Simulation summary

- hcp-Hf symmetric tilt GB, GB plane (22-43), tilt axis [1-100]: DFT-r2SCAN (remark: not checked against measurements) separation energy per unit area with respect to the crystal's relaxed free surfaces 3.41 J m⁻², perfect-crystal cleavage energy for the planes of the boundary 4.29 J m⁻²
- amorphous In-Ga-Zn oxide (In:Ga:Zn = 1:1:2), Zn atom (bonded to 4 O; 2.59 Å from the defect) at interstitial H (charge +1; as a hydroxyl; nearest metals Zn at 2.3 Å, In at 2.5 Å, Zn at 2.6 Å, In at 2.7 Å and Zn at 3.2 Å): HSE06 on r2SCAN geometries (remark: such values missed their lab check; a learned potential made the glass; the sign means little, as η is near 1) ⁶⁷Zn NMR quadrupolar coupling parameter C_Q -20.8 MHz
- AlN in P6$_{3}$mc, ordered Si-for-Al substitution (1 per 8 Al sites), wurtzite phase, neutral Al$_{7}$SiN$_{8}$ cell with P3m1 symmetry, sheared on the (10-10) plane in the [-12-10] direction, all other stresses relaxed to zero: DFT-r2SCAN Cauchy shear stress at 1.4% shear strain 1.69 GPa, Cauchy shear stress at 3.5% shear strain 4.19 GPa, Cauchy shear stress at 7% shear strain 8.07 GPa, Cauchy shear stress at 10.5% shear strain 11.5 GPa, Cauchy shear stress at 14% shear strain 14.3 GPa, Cauchy shear stress at 17.5% shear strain 16.6 GPa
- SiH$_{2}$ adsorbed on the bare (111) facet of Ir, coverage 0.98 per nm², reacted: split into SiH (on Ir) and H (on Ir), 1 Si-H bond opened: r2SCAN+rVV10 (remark: this method missed its lab check) reactive adsorption energy E$_{ads}$ vs. gas-phase adsorbate (more negative = stronger binding) -5.57 eV
- gaseous MoH2Cl2, name: dichlorodihydridomolybdenum: ωB97M-V//ωB97X-D3(BJ) (remark: a ground state's spin is unsure) change in cation energy upon geometry optimization from the neutral structure (cation rearranges) -0.45 eV
- amorphous InGaZnO_x (In/Ga/Zn molar ratio 1/3/2), O atom (bonded to 1 In, 1 Ga and 1 Zn; 3.49 Å from the defect) at interstitial H (charge -1; as a hydroxyl; nearest metals Ga at 2.4 Å, Zn at 2.5 Å, Zn at 2.5 Å, Zn at 2.7 Å and Ga at 2.7 Å): HSE06 on r2SCAN geometries (remark: such values missed their lab check; a learned potential made the glass; metals trap two of the electrons, and in HSE06 such forms are almost never as stable as charge +1; includes a lasting rearrangement of the glass) ¹⁷O quadrupole coupling constant (C_Q) 3.05 MHz
- Nb4O5 in P42/nmc: RPBE//rev-vdW-DF2 (remark: not checked against measurements; open d shells are described poorly without a U) formation energy from the elements -1.97 eV atom⁻¹
- a free-standing (001) film of 6 cation layers cut from polar orthorhombic (Pca21) ZrO2, polar axis c, 1×2 cell, with 2 × (OH⁻ added on the positive face and H⁺ added on the negative face), doped with 1 Ge for Zr per 53 Å² cell, dopants in the outermost cation layer at the polarization's negative face: LDA on r2SCAN+rVV10 geometries (remark: not checked against measurements; sensitive to the arrangement of H) change in vacuum-level discontinuity on dopant incorporation (surface with positive polarization charge minus surface with negative polarization charge) -0.98 eV